formula, space group, case, method, result
GeClF3, "Cmc21, No. 36", external pressure of 4 GPa, r²SCAN+D3(BJ), frequency of the lowest Γ-point optical mode (negative values denote imaginary frequencies) -44.76 cm⁻¹
C6H4N2Se, "P21/c, No. 14", external pressure of 1.5 GPa, rVV10, frequency of the lowest Γ-point optical mode (negative values denote imaginary frequencies) 37.70 cm⁻¹
LuHgSn2, P4/nmm, -, PET-OMAD-S (machine-learned potential), frequency of the lowest Γ-point optical mode (negative values denote imaginary frequencies) 36.89 cm⁻¹
AuGaS2, "I-42d, No. 122", -, DFT-PBEsol, frequency of the lowest Γ-point optical mode (negative values denote imaginary frequencies) -33.76 cm⁻¹
NaScRuH6, "F-43m, No. 216", -, DFT-PBEsol, frequency of the lowest Γ-point optical mode (negative values denote imaginary frequencies) 184.0 cm⁻¹
Li4CoN2, "Immm, No. 71", -, PET-OMat-S (machine-learned potential), frequency of the lowest Γ-point optical mode (negative values denote imaginary frequencies) 160.4 cm⁻¹
MgNi2O4, Fd-3m, -, SevenNet-0 (machine-learned potential), frequency of the lowest Γ-point optical mode (negative values denote imaginary frequencies) -167.7 cm⁻¹
CdY2GaO, "P4/mmm, No. 123", -, MACE-MPA-0 (machine-learned potential), frequency of the lowest Γ-point optical mode (negative values denote imaginary frequencies) -45.18 cm⁻¹
Pb4ZnSe2Te3, "I4mm, No. 107", -, PET-OMat-S (machine-learned potential), frequency of the lowest Γ-point optical mode (negative values denote imaginary frequencies) -99.21 cm⁻¹
CaAl2Sb, "P4/mmm, No. 123", -, optPBE-vdW, frequency of the lowest Γ-point optical mode (negative values denote imaginary frequencies) -52.90 cm⁻¹
Ag3NbSe3Te, "R3m, No. 160", -, DFT-PBEsol, frequency of the lowest Γ-point optical mode (negative values denote imaginary frequencies) 41.88 cm⁻¹; strong-absorption edge at α = 10 × 10⁴ cm⁻¹ 1.998 eV; R at 589 nm 35.90 %; optical constant n at 589 nm 3.835; optical extinction coefficient at a wavelength of 589 nm 0.745; optical constant n at 193 nm 2.117
Sr2PdPt5Al4, "Cmmm, No. 65", -, DFT-r2SCAN, frequency of the lowest Γ-point optical mode (negative values denote imaginary frequencies) 48.26 cm⁻¹
HfVCoSi2, I-4m2, -, DFT-PBEsol, frequency of the lowest Γ-point optical mode (negative values denote imaginary frequencies) -89.41 cm⁻¹
Nb2CoNiSi2, "R-3m, No. 166", -, PET-OMat-S (machine-learned potential), frequency of the lowest Γ-point optical mode (negative values denote imaginary frequencies) 82.96 cm⁻¹
Ta2NbSbO10, Cm, -, PET-OMat-S (machine-learned potential), frequency of the lowest Γ-point optical mode (negative values denote imaginary frequencies) -32.93 cm⁻¹
Pd2NiPtGe2, "P-4m2, No. 115", -, MACE-MPA-0 (machine-learned potential), frequency of the lowest Γ-point optical mode (negative values denote imaginary frequencies) 72.56 cm⁻¹